Simulation summary

PET-MAD-S 1.6 (machine-learned potential) run on Al2TeS [Fmmm] finished: lowest zone-center optical phonon frequency (negative if imaginary) = -110.2 cm⁻¹
MACE-MPA-0 (machine-learned potential) run on orthorhombic Al4PAsSb2 [No. 40] finished: lowest zone-center optical phonon frequency (negative if imaginary) = 61.09 cm⁻¹
r²SCAN run on cubic CaF2 finished: lowest zone-center optical phonon frequency (negative if imaginary) = 271.0 cm⁻¹
r²SCAN run on cubic CuMg [No. 221], [001]–[110] shear strain: +0.75% finished: lowest zone-center optical phonon frequency (negative if imaginary) = 237.1 cm⁻¹
GGA-PBE run on orthorhombic SnSiO4 [No. 20], +2.4% axial strain in the [100] direction finished: lowest zone-center optical phonon frequency (negative if imaginary) = 46.11 cm⁻¹, ε_∞ (isotropic average) = 2.693, long-wavelength index of refraction (isotropic average) = 1.641
PET-OMat-S (machine-learned potential) run on monoclinic Ir2Ni2SiGe3 [No. 6] finished: lowest zone-center optical phonon frequency (negative if imaginary) = 92.79 cm⁻¹
rigid-ion Morse (force field) run on trigonal Mg4GeSiO8 [No. 156] finished: lowest zone-center optical phonon frequency (negative if imaginary) = 86.57 cm⁻¹
MACE-MPA-0 (machine-learned potential) run on cubic TiCrCo4 [No. 216] finished: lowest zone-center optical phonon frequency (negative if imaginary) = 66.17 cm⁻¹
DFT-LDA run on hexagonal ScBi2AlO6 [No. 187] finished: lowest zone-center optical phonon frequency (negative if imaginary) = 52.83 cm⁻¹
GGA-PBE run on βII-Li3VO4 finished: lowest zone-center optical phonon frequency (negative if imaginary) = 142.4 cm⁻¹, ε_∞ (isotropic average) = 3.179, long-wavelength index of refraction (isotropic average) = 1.783
GGA-PBEsol run on trigonal CdHgTe2 [No. 156], biaxial ε_∥ = +0.5%, (0001) plane finished: lowest zone-center optical phonon frequency (negative if imaginary) = 20.91 cm⁻¹
SevenNet-l3i5 (machine-learned potential) run on tetragonal MnCoPd3Fe3 [No. 115] finished: lowest zone-center optical phonon frequency (negative if imaginary) = 50.96 cm⁻¹
MACE-MPA-0 (machine-learned potential) run on monoclinic Cd4SSeTe2 [No. 6] finished: lowest zone-center optical phonon frequency (negative if imaginary) = 34.69 cm⁻¹
PET-OMat-S (machine-learned potential) run on FeIrNi2 [P-3m1] finished: lowest zone-center optical phonon frequency (negative if imaginary) = 81.75 cm⁻¹
DFT-LDA run on HfZrSe4 [P-3m1], +2% biaxial strain in the (0001) plane finished: lowest zone-center optical phonon frequency (negative if imaginary) = 26.65 cm⁻¹
PET-MAD-S 1.6 (machine-learned potential) run on trigonal InGaAs2 [No. 156], in the unit cell of InGaSb2 finished: lowest zone-center optical phonon frequency (negative if imaginary) = 60.68 cm⁻¹
MACE-MPA-0 (machine-learned potential) run on hexagonal HfZr [No. 187], under 4.5 GPa pressure finished: lowest zone-center optical phonon frequency (negative if imaginary) = 62.29 cm⁻¹
MACE-MPA-0+D3(BJ) (machine-learned potential) run on orthorhombic AlOCl [No. 59], -2% axial strain in the [100] direction finished: lowest zone-center optical phonon frequency (negative if imaginary) = 113.6 cm⁻¹
CHGNet 0.3.0 (machine-learned potential) run on tetragonal Hf2Ag [No. 139], biaxial ε_∥ = +1.5%, (001) plane (remark: doubtful: it relaxed to a cell whose proportions differ from the given one's by over 8%) finished: lowest zone-center optical phonon frequency (negative if imaginary) = 61.42 cm⁻¹
GGA-PBE run on YSc2N3 [Immm], at 2 GPa finished: lowest zone-center optical phonon frequency (negative if imaginary) = 148.0 cm⁻¹
MACE-MPA-0 (machine-learned potential) run on trigonal YNdO3 [No. 156] finished: lowest zone-center optical phonon frequency (negative if imaginary) = 111.9 cm⁻¹
SevenNet-l3i5 (machine-learned potential) run on trigonal PdNiCo2Sn4 [No. 164] finished: lowest zone-center optical phonon frequency (negative if imaginary) = 69.59 cm⁻¹
SevenNet-l3i5 (machine-learned potential) run on monoclinic NaZnO4 [No. 10] finished: lowest zone-center optical phonon frequency (negative if imaginary) = 97.68 cm⁻¹
PET-OMat-S (machine-learned potential) run on trigonal InGaPSb [No. 156], +2.4% biaxial strain parallel to (0001), zero out-of-plane strain finished: lowest zone-center optical phonon frequency (negative if imaginary) = 46.55 cm⁻¹